| compound | case | functional | remark | shortest In-Mo bond length between adsorbate and surface [Å] | shortest C-Mo bond length between adsorbate and surface [Å] | largest change in In-C bond length on adsorption [Å] | largest change in C-H bond length on adsorption [Å] |
|---|---|---|---|---|---|---|---|
| InMe3 adsorbed on bare β-Mo2N(001) | molecular adsorption, coverage 0.69 nm⁻² | r2SCAN+rVV10 | the surface is metastable, as it has a lower form; at best metastable, as a reacted form is lower in r2SCAN+rVV10 | 2.84 | 2.32 | 0.373 | 0.018 |